Computed values

PBEsol ΔSCF on r²SCAN+rVV10 geometries predicts that a surface Al atom (bonded to 5 Al, and to O and C of the adsorbate; 0.4 Å above the adsorbate-free surface's top heavy atom) beside reacted Mo(CO)6 (split into C6MoO5 (on Al) and O (on Al)) on bare Al(111) surface (areal coverage of 0.91 per square nanometer) (remark: its lab check passed, but had no case like this; other products may be lower) has a binding energy of the Al 2p3/2 photoemission line (zero at the Fermi level, calibrated using one measured line) of 72.88 eV and an Al 2p3/2 core-level shift with respect to the substrate line of 0.24 eV.